## CoCp(CO)2 adsorbed on bare amorphous InGaZnO4, coverage 0.86 × 10¹⁴ cm⁻², molecular state
r²SCAN+rVV10 results
remark: one small patch, and a learned potential made the glass; a bond of the surface opens
closest bonding distance of adsorbate Co to surface Ga: 2.29 Å
closest bonding distance of adsorbate O to surface Zn: 2.02 Å
closest bonding distance of adsorbate C to surface O: 1.32 Å
largest Δd(Co-C) on adsorption: 0.179 Å
largest Δd(C-O) on adsorption: 0.119 Å
largest Δd(C-C) on adsorption: 0.029 Å